Y3RhAl3Ge2 (space group P-62m)
functional: PBEsol
D(E) averaged from about 0.2 eV below to about 0.2 eV above EF: 0.282 states/eV per atom
G_Hill: 73.92 GPa
E_Hill: 178.5 GPa
elastic constant C11: 175.7 GPa
elastic constant C12: 52.00 GPa
elastic constant C13: 67.06 GPa